Calculations on one N2 molecule in amorphous sp²-BN (at the critical doorway of a single cell, a ring made of 9 B and 9 N, centred 2.13 Å from the nearest atom in the unperturbed glass structure, N–N closest approach of 2.48 Å) with r2SCAN+rVV10 (remark: not checked against measurements; the glass is a bond-switching model; for the intact gas, which may also react with the glass) yield an Ea for permeation (highest transition state on the easiest route through the glass vs. the free gas) of 1.17 eV, a diffusion barrier (highest point on the lowest-barrier path through the glass, relative to the lowest-energy site) of 1.31 eV and a zero-point contribution to the permeation barrier of 0.05 eV.

Calculations on one HF molecule in hydrogenated amorphous silicon nitride (SiN:H) with 20% H (modelled as Si44N62H26) (at one cell's bottleneck, in a ring of 8 Si and 8 N atoms, centred 1.42 Å from the nearest atom of the undisturbed glass, closest contact H to N 1.31 Å) with r2SCAN on r2SCAN+rVV10 geometries (remark: not checked against measurements; the glass is a bond-switching model; for the intact gas, which may also react with the glass; one of the path's saddles is unconfirmed, so the barrier may be too low) yield an Ea for permeation (highest transition state on the easiest route through the glass vs. the free gas) of 0.35 eV and a diffusion barrier (highest point on the lowest-barrier path through the glass, relative to the lowest-energy site) of 0.97 eV.

With r2SCAN+rVV10, we obtain for one Xe atom in silicon oxycarbide (amorphous, 9 at% C, 0 at% H, model formula Si₄₂C₁₀O₆₄) (remark: not checked against measurements; the glass is a bond-switching model; in some cells the top is approximate, as no saddle converged) a permeation energy barrier ΔE_perm (top of the easiest pathway through the glass, with the free gas as zero), median value for 5 cells of 2.05 eV, a zero-point-corrected permeation barrier (maximum along the most favorable pathway through the glass, referenced to the isolated gas-phase species, median of 5 simulation cells) of 2.07 eV, an activation energy for diffusion, from the most stable site to the top of the easiest path through the glass (median of 5 cells) of 2.47 eV and an activation energy for diffusion with ZPE correction (peak of the most favourable route through the glass, measured from the lowest-energy site, median across 5 cells) of 2.48 eV.

Calculations on one CO molecule in amorphous SiBCN with 8 at.% H (Si₂₈B₂₄N₅₄C₈H₁₀ model) (at the limiting constriction of one cell, ringed by 4 Si, 4 B, 2 C and 6 N atoms, centre 1.84 Å from the nearest atom of the unperturbed matrix, nearest contact O–H at 1.88 Å) with r2SCAN on r2SCAN+rVV10 geometries (remark: not checked against measurements; the glass is a bond-switching model; for the intact gas, which may also react with the glass) yield an Ea for permeation (highest transition state on the easiest route through the glass vs. the free gas) of 1.18 eV and a diffusion barrier (highest point on the lowest-barrier path through the glass, relative to the lowest-energy site) of 1.35 eV.

With rev-vdW-DF2 on r2SCAN+rVV10 geometries, we obtain for one Ar atom in glassy GeS₂ (one amorphous cell, at the diffusion path's bottleneck, nearest atom 2.34 Å from its center in the gas-free matrix, minimum penetrant–matrix distance Ar–S 3.11 Å) (remark: not checked against measurements; a learned potential made the glass; what the saddle joins is unconfirmed; the barrier is only a lower bound for its path) an Ea for permeation (highest transition state on the easiest route through the glass vs. the free gas) of 0.59 eV and a diffusion barrier (highest point on the lowest-barrier path through the glass, relative to the lowest-energy site) of 0.76 eV.

With rev-vdW-DF2 on r2SCAN+rVV10 geometries, we obtain for one CO2 molecule in phosphosilicate glass with one P to eight Si (modelled as Si32P4O74) (at one cell's bottleneck, in a ring of 7 Si, 1 P and 8 O atoms, centred 2.04 Å from the nearest atom of the undisturbed glass, closest contact C to O 2.48 Å) (remark: not checked against measurements; the glass is a bond-switching model) an Ea for permeation (highest transition state on the easiest route through the glass vs. the free gas) of 1.12 eV and a diffusion barrier (highest point on the lowest-barrier path through the glass, relative to the lowest-energy site) of 1.48 eV.

With r2SCAN+rVV10, we obtain for one HF molecule in amorphous SiO2 of low density (at one cell's bottleneck, in a ring of 11 Si and 11 O atoms, centred 2.77 Å from the nearest atom of the undisturbed glass, closest contact H to O 1.93 Å) (remark: not checked against measurements; the glass is a bond-switching model; one of the path's saddles is unconfirmed, so the barrier may be too low; a lower path may be missing) an Ea for permeation (highest transition state on the easiest route through the glass vs. the free gas) of -0.24 eV, a diffusion barrier (highest point on the lowest-barrier path through the glass, relative to the lowest-energy site) of 0.33 eV and a zero-point contribution to the permeation barrier of 0.05 eV.

Calculations on one Kr atom in borophosphosilicate glass (Si₂₈B₆P₄O₇₅, B:P:Si = 3:2:14) (bottleneck of one cell, ring = 5 Si + 2 B + 7 O, d(bottleneck center–nearest atom) = 2.01 Å in the unperturbed host, guest–host d_min = 2.63 Å for Kr···O) with rev-vdW-DF2 on r2SCAN+rVV10 geometries (remark: not checked against measurements; the glass is a bond-switching model; bonds of the glass change; counted from a lower form of the glass) yield an Ea for permeation (highest transition state on the easiest route through the glass vs. the free gas) of 2.30 eV and a diffusion barrier (highest point on the lowest-barrier path through the glass, relative to the lowest-energy site) of 2.47 eV.